Computed values

| crystal | space group | functional | remark | result |
|---|---|---|---|---|
| Ba3Zn3Si2 | Cmcm | r2SCAN meta-GGA | - | free-carrier plasma energy without interband screening 1.85 eV; lowest of the three principal unscreened plasma energies 1.37 eV; energy of the lowest-lying plasmon 10.18 eV; solar absorptance of an opaque sample 54 %; luminous transmittance T_lum for a 10 nm thin film 37 %; width of the energy range where the principal components of Re ε differ in sign 0.00 eV |
| Cs2KRuF6 | Fm-3m | r2SCAN shifted to the HSE06 gap | - | static refractive index n(0) 1.55; high-frequency dielectric constant 2.40; refractive index at a wavelength of 589 nm 1.56; energy at which direct absorption first reaches 1 per micrometre 7.22 eV; calculated absorption onset relative to the band gap 4.57 eV; energy at which direct absorption first reaches 10 per micrometre 7.39 eV |
| MgPdGa2 | Cmcm | r2SCAN meta-GGA | - | imaginary part of the interband dielectric function at 0.5 eV 81; imaginary part of the interband dielectric function at 0.75 eV 49; imaginary part of the interband dielectric function at 1 eV 33; imaginary part of the interband dielectric function at 1.25 eV 26; imaginary part of the interband dielectric function at 1.5 eV 21; imaginary part of the interband dielectric function at 2 eV 13 |
| Nd4Cu(TeO3)5Cl3 | C2 | HSE06 hybrid DFT | 4f levels left out | calculated band gap Eg 2.98 eV |